TaSi (Immm) / DFT (r2SCAN) / resistivity times mean free path along worst axis 59.3 ×10⁻¹⁶ Ω m²
Zr5Al2Te2 (Cmce) / DFT (r2SCAN) / resistivity times mean free path along worst axis 61.2 ×10⁻¹⁶ Ω m²